Calculated properties

Rb2GeB4O9 (P21) by r²SCAN → hole eff. mass (a direction) 20 m0, m_h* (∥ b) 43 m0
CeYSe3 (Cmcm) by r²SCAN+rVV10 → hole eff. mass (a direction) 4.6 m0, m_h* (∥ b) 17 m0, hole mass parallel to the c-axis 32 m0
TlAg₂IrCl₆ (R3̄, rhombohedral) by r²SCAN+rVV10 → basal-plane hole effective mass 1.5 m0, hole mass parallel to the c-axis 5.4 m0
Rb2Bi2S3F2 (C2/m) by r²SCAN+rVV10 → m_h* (∥ b) 0.72 m0, hole mass 10° off the a-axis 0.79 m0, hole eff. mass (10° from ab-plane normal) 3.8 m0
K₂HoYSe₄ (P2/m, monoclinic) by r²SCAN+rVV10 → m_h* (∥ b) 0.51 m0, hole eff. mass (a direction) 0.51 m0, effective mass of holes along c* 3.0 m0
MgZn₂Te₃ (Cc, monoclinic) by r²SCAN+rVV10 → hole eff. mass (4° from ab-plane normal) 0.48 m0, m_h* (∥ b) 0.71 m0, hole mass 4° off the a-axis 0.76 m0
Rb2CeBiSe4 (P2/m) by r²SCAN+rVV10 → m_h* (∥ b) 32 m0
Ca3SnF2 (Cmcm) by r²SCAN → hole eff. mass (a direction) 0.66 m0, hole mass parallel to the c-axis 2.7 m0, m_h* (∥ b) 12 m0
CuHgMn₂O₆ (C2/m, monoclinic) by r²SCAN+U → m_h* (∥ b) 1.5 m0, hole eff. mass (a direction) 5.2 m0
Cs₂Ga₂O(BO₃)₂ (P2₁/c, monoclinic) by r²SCAN → m_h* (∥ b) 8.1 m0, hole mass 3° off the a-axis 14 m0
Ca2MnI6 (R-3) by r²SCAN+U+rVV10 → basal-plane hole effective mass 13 m0, hole mass parallel to the c-axis 13 m0
Ho₂ZnS₄ (Pnma, orthorhombic) by r²SCAN → hole eff. mass (a direction) 0.59 m0, m_h* (∥ b) 1.0 m0, hole mass parallel to the c-axis 1.1 m0
K₃La₂AcS₆ (C2/m, monoclinic) by r²SCAN+rVV10 → m_h* (∥ b) 2.0 m0, hole eff. mass (a direction) 2.2 m0, effective mass of holes along c* 4.6 m0
CsLaSe₄ (P4/nbm, tetragonal) by r²SCAN+rVV10 → basal-plane hole effective mass 0.41 m0
Cs₃KAg₂F₉ (P3̄m1, trigonal) by r²SCAN → basal-plane hole effective mass 4.9 m0, hole mass parallel to the c-axis 8.4 m0
RbPd₂O₃ (R3̄m, rhombohedral) by r²SCAN → basal-plane hole effective mass 1.6 m0
C₁₂H₃₄Cl₂N₄O₂P₂Pt (P1̄, triclinic) by r²SCAN+rVV10 → hole mass 11° off the a-axis 13 m0, m_h* (15° from b) 44 m0
FrCuZrS3 (Cmcm) by r²SCAN → hole eff. mass (a direction) 0.34 m0, hole mass parallel to the c-axis 0.83 m0, m_h* (∥ b) 35 m0
TlFeCl₃ (C2/m, monoclinic) by r²SCAN+U+rVV10 → m_h* (∥ b) 24 m0, hole effective mass m_h* at 28° to the [101̄] axis 41 m0
Sr₂CoN₂ (I4/mmm, tetragonal) by r²SCAN → basal-plane hole effective mass 0.73 m0, hole mass parallel to the c-axis 36 m0
RbKMnBr₄ (P2₁/m, monoclinic) by r²SCAN+U+rVV10 → m_h* (∥ b) 1.2 m0, valence-band hole effective mass at an angle of 12° to the reciprocal axis a* 25 m0, m_h* (12° from c) 28 m0
Mn₂O(PO₄) (Pnnm, orthorhombic) by r²SCAN+U → hole eff. mass (a direction) 1.2 m0, hole mass parallel to the c-axis 4.9 m0
CsLiFeS₂ (Cmme, orthorhombic) by r²SCAN → hole eff. mass (a direction) 3.5 m0
Mn(BF4)2 (Pnma) by r²SCAN+U → m_h* (∥ b) 5.5 m0
Mg3P2 (P-3m1) by r²SCAN → basal-plane hole effective mass 1.6 m0, hole mass parallel to the c-axis 0.17 m0
BaSiB2Se6 (P1) by r²SCAN → hole effective mass m_h* at 22° to the [111] axis 0.73 m0, hole effective mass m_h* at 16° to the [11̄1] axis 2.9 m0, hole effective mass m_h* at 17° to the [101̄] axis 4.8 m0
Sr₃CaPa₂N₆ (C2/m, monoclinic) by r²SCAN → hole eff. mass (a direction) 0.88 m0, m_h* (∥ b) 5.2 m0
CdSn₂F₆·6H₂O (P1̄, triclinic) by r²SCAN+rVV10 → m_h* (10° from b) 3.0 m0, valence-band hole effective mass at an angle of 18° to the reciprocal axis a* 7.2 m0, hole eff. mass (22° from ab-plane normal) 15 m0
GaAlSe₂ (I4/mcm, tetragonal) by r²SCAN → basal-plane hole effective mass 0.33 m0, hole mass parallel to the c-axis 1.6 m0
Li₃ScTi₂S₆ (P1̄, triclinic) by r²SCAN → hole effective mass m_h* at 12° to the [011̄] axis 1.8 m0, hole effective mass m_h* at 11° to the [011] axis 5.4 m0, valence-band hole effective mass at an angle of 10° to the reciprocal axis a* 12 m0
Cs₂RbMo₃F₁₂ (R3̄m, rhombohedral) by r²SCAN+U → basal-plane hole effective mass 3.5 m0
Tl₃PuS₃ (P2₁/m, monoclinic) by r²SCAN+rVV10 → m_h* (∥ b) 0.38 m0, hole mass 2° off the a-axis 14 m0